Computed values

With transition-state theory on rev-vdW-DF2//r2SCAN+rVV10, we obtain for MoO2Cl2 adsorbed on a full inhibitor layer of 3-hexyne (bound by hexyne → C6H9* + ½ H2; 3.3 per nm²) on Mo(110) (clean surface) (1.54 nm² cell) (remark: not checked against measurements; the adsorbed precursor is ionized, so this holds only at about one per cell; with estimated vibrations) a log10 of the molecular desorption rate constant in s⁻¹ at 250 °C of 12.4.

With ωB97M-V/SMD//B3LYP-D4 with 12 explicit outer waters, we obtain for [MnCl3(OH)]²⁻(aq) (tetrahedral, sextet) a sum of IAO charges on the outer-shell water molecules of -0.50 e.

With a collision-limit estimate on r2SCAN-D4//PBE0-D3(BJ), we obtain for the gas-phase reaction BCl2(acac) → BCl(acac) + Cl (acac: acetylacetonato) (remark: not checked against measurements) a log10 of the upper-bound first-order rate constant (s⁻¹) in the high-pressure limit at 200 °C of -18.4, a log10 of the upper-bound first-order rate constant (s⁻¹) in the high-pressure limit at 300 °C of -12.2 and a log10 of the upper-bound first-order rate constant (s⁻¹) in the high-pressure limit at 400 °C of -7.8.

Calculations on polar orthorhombic (Pca21) ZrO2 with Ti on 6.25% of the cation sites ((001) film at +2% biaxial strain, one quasi-random Zr30Ti2O64 cell, single domain, axis 1 the long one and 3 along the polarization as counted from fluorite) with PBEsol (remark: not checked against measurements) yield an elastic modulus C11 of 214 GPa, an elastic modulus C22 of 338 GPa, an elastic modulus C33 of 333 GPa, an elastic modulus C23 of 107 GPa, an elastic modulus C13 of 66 GPa and an elastic modulus C12 of 62 GPa.

Calculations on the reaction SiH3Cl(g) → SiH3* + Cl* (dissociative adsorption; SiH3 goes to the Si rest atom and Cl to the Si adatom) at an adatom and the nearest rest atom (bare Si and bare Si) on clean Si(111)-2×2 with adatoms (1.54 nm² cell) with transition-state theory on RPBE//r2SCAN+rVV10 (remark: r2SCAN+rVV10 missed its lab check on barriers) yield a common logarithm of the reaction rate in s⁻¹ per open site under 1 Torr of reactant gas at 400 °C of -1.2, a common logarithm of the reaction rate in s⁻¹ per open site under 1 Torr of reactant gas at 600 °C of -0.4, a common logarithm of the reaction rate in s⁻¹ per open site under 1 Torr of reactant gas at 800 °C of 0.1 and a common logarithm of the reaction rate in s⁻¹ per open site under 1 Torr of reactant gas at 1000 °C of 0.5.

Calculations on an isolated pair of neutral Se and Au atoms (lowest electronic state found, relative to the separate atoms) with scalar-relativistic Hartree-Fock (remark: not checked against measurements) yield an interaction potential at an internuclear distance of 0.35 Å of 9209.7 eV, an interaction potential at an internuclear distance of 0.4 Å of 6341.2 eV, an interaction potential at an internuclear distance of 0.45 Å of 4478.5 eV, an interaction potential at an internuclear distance of 0.5 Å of 3192.1 eV, an interaction potential at an internuclear distance of 0.6 Å of 1680.9 eV and an interaction potential at an internuclear distance of 0.7 Å of 957.8 eV.

With RPBE-D3(0) on r2SCAN+rVV10 geometries, we obtain for one F atom on free-standing monolayer 1H-MoS2 with O in place of one S of the upper face (remark: r2SCAN+rVV10 missed the one such barrier measured; partly strain, at r2SCAN+rVV10's lattice constant) an energy of the penetration transition state with respect to the isolated atom of 2.01 eV and an energy relative to ½ F2 (at the transition state for passing through) of 2.99 eV.

With rev-vdW-DF2, we obtain for the CH3NHCH adsorbate on Rh(111) (remark: this method missed its lab check) a formation energy referenced to gas-phase CH4, NH3 and H2 of 1.22 eV.

Calculations on the initial uptake of tricarbonyl(trimethylenemethane)ruthenium after the inhibitor 3-hexyne (100 Pa; a full layer wherever it stays) on bare Ru(0001) surface relative to the β-Si3N4(0001) surface with OH and NH densities of 6.0 and 6.0 nm⁻² (precursor at 10 Pa) with transition-state theory on optB88-vdW//r2SCAN+rVV10 (no better than guessing on published processes) (remark: r2SCAN+rVV10 missed its lab check on sticking probabilities; first steps on ideal surfaces, not a film's selectivity; the slab has a lower form; this approach missed its lab check on selectivity; uptake on Ru(0001) is rough; uptake on hydroxylated Si3N4 may be too low) yield a log₁₀ of the uptake selectivity ratio, Ru(0001) over hydroxylated Si3N4, at 150 °C of -9.2.

Calculations on the reaction Al(C2H5)2I* → Al(C2H5)2* + I* on Al-terminated Al3Ti(110) with optB88-vdW//rev-vdW-DF2 (remark: this method puts whole depositions too far uphill) yield an energy of reaction with all species adsorbed separately of -0.12 eV.

With optB88-vdW//r2SCAN+rVV10, we obtain for tetrakis(tert-butoxo)hafnium adsorbed on a full inhibitor layer of (dimethylamino)trimethylsilane (bound by SiMe3(NMe2) + H* → SiC3H9* + C2H7N; 2.8 per nm²) on OH-terminated amorphous SiO2 (4.1 OH nm⁻²) (1.45 nm² cell) (remark: not checked against measurements; one patch of a glass that a learned potential made; the slab has a lower form) a molecular ΔE_ads (negative for binding) of -1.20 eV.

Calculations on AlCl3 adsorbed on the clean m-ZrO2(-111) surface (coverage 0.75 per nm², intact) with rev-vdW-DF2//r2SCAN+rVV10 (remark: not checked against measurements; counts from the monomer, though the vapour can be largely dimers; at best metastable, as a reacted form is lower in r2SCAN+rVV10) yield an adsorption energy, negative when adsorption is favourable of -3.09 eV.

With ωB97M-V//ωB97X-D3(BJ), we obtain for dissociative electron ionisation of an isolated GaHBr molecule into GaH⁺, atomic bromine and 2 outgoing electrons (remark: not checked against measurements) a thermochemical threshold at 0 K of 10.68 eV.

With CCSD(T)//ωB97X-D3(BJ), we obtain for gaseous CCl3Br (name: bromotrichloromethane) a vertical IE of 10.93 eV.

Calculations on Cs4Au7Sn2 (R-3m) (r2SCAN structure) with LAK yield an a-axis ρ₀λ figure of merit in the constant-mean-free-path approximation of 65.2 ×10⁻¹⁶ Ω m², a ρ₀λ product along c (constant mean free path approximation) of 34.2 ×10⁻¹⁶ Ω m² and a constant-mean-free-path ρλ (harmonic mean over the three principal axes) of 50.0 ×10⁻¹⁶ Ω m².

With PBEsol ΔSCF on r2SCAN+rVV10 geometries, we obtain for an O atom (bonded to 2 H, and to Ru of the surface) of intact adsorbed H2O on bare Ru(0001) slab (coverage 0.99 per nm²) (remark: not checked against measurements) an E_B(O 1s) + Φ(adsorbate-free surface) − E_B(O 1s of O bonded to 2 H in gas-phase H2O) of -1.62 eV.

With HISS, we obtain for H at an interstitial site in amorphous Ga-Zn oxide (Ga:Zn = 1:1 at. ratio) (162-atom sample no. 2, Fermi level at the conduction band minimum, against ½H2) (remark: a learned potential made the glass; not checked against measurements; includes a lasting rearrangement of the glass) a minimum E_form over sites (q = -1, hydroxyl next to 2 trapped electrons) of -0.64 eV.

With HISS + transition-state theory with r2SCAN prefactors, we obtain for H at an interstitial site in amorphous Ga-Zn oxide (Ga:Zn = 5:1 at. ratio) (mean over samples) (remark: a learned potential made the glass; the activation energy is too high, to judge by measurements) a log10 D_eff [cm²/s] (T = 100 °C, E_F = CBM, trapping at q = -1) of -25.4, a log10 D_eff [cm²/s] (T = 200 °C, E_F = CBM, trapping at q = -1) of -20.3, a log10 D_eff [cm²/s] (T = 300 °C, E_F = CBM, trapping at q = -1) of -16.9 and a log10 D_eff [cm²/s] (T = 400 °C, E_F = CBM, trapping at q = -1) of -14.6.

With a collision-limit estimate on ωB97M-V//PBE0-D3(BJ), we obtain for the gas-phase reaction InH2(SiH3) → InH2 + SiH3 (remark: not checked against measurements) a log10 of the upper-bound first-order rate constant (s⁻¹) in the high-pressure limit at 200 °C of -13.0, a log10 of the upper-bound first-order rate constant (s⁻¹) in the high-pressure limit at 300 °C of -7.9 and a log10 of the upper-bound first-order rate constant (s⁻¹) in the high-pressure limit at 400 °C of -4.4.

Calculations on F on O's site in amorphous In-Ga-Zn oxide (In:Ga:Zn = 4:1:1) (at an O site originally bonded to Ga at 2.07 Å, In at 2.18 Å, In at 2.19 Å, In at 2.20 Å, Fermi level at the conduction band minimum, against ½F2 and ½O2) with DD-PBE0 (remark: a learned potential made the glass; not checked against measurements; one site in one model) yield an energy required to form the defect in charge state +1 of -1.26 eV and an energy required to form the defect in charge state -1 of 1.64 eV.

With PBEsol on HSE06 geometries, we obtain for an As monovacancy in zinc blende gallium monoarsenide (F-43m) (charge 0, spin 1/2, about Cs symmetry) (remark: this charge is never the stable one) a N↑ − N↓ summed over all As atoms of 0.37 electrons and a N↑ − N↓ summed over all Ga atoms of 0.63 electrons.

With scalar-relativistic Hartree-Fock, we obtain for a system of two uncharged Mg atoms in free space (lowest electronic state found, spin-unrestricted) (remark: unlike r2SCAN's) a number of unpaired electrons (n_α − n_β) at r = 0.1 Å of 2 and a number of unpaired electrons (n_α − n_β) at r = 2.2 Å of 2.

Calculations on gaseous MoPhCl5 (name: pentachloro(phenyl)molybdenum) with binary-encounter-Bethe (BEB) theory on Hartree-Fock orbitals with an ωB97M-V threshold (remark: not checked against measurements; Hartree-Fock's electronic state may differ from DFT's) yield a maximum total electron-impact ionization cross section of 30.6 Å² and an electron impact energy at maximum σ_ion of 74 eV.

Calculations on an O atom (bonded to 3 In; 3.94 Å from the defect) at an O vacancy (charge +2; the missing O was bonded to 1 In and 2 Zn; nearest metals Zn at 2.2 Å, In at 2.4 Å, Zn at 3.0 Å, Ga at 3.1 Å and Ga at 3.2 Å) in InGaZnO4 (amorphous, low density, 5.24 g/cm³) with LAK on r2SCAN geometries (remark: such values missed their lab check; a learned potential made the glass) yield a ¹⁷O quadrupole coupling C_Q (eQV_zz/h) of 4.65 MHz.